* diamond-cubic Ge (Fd-3m), (110) surface, 18.3 Å film, hydrogen-capped: SCAN ionization potential 4.45 eV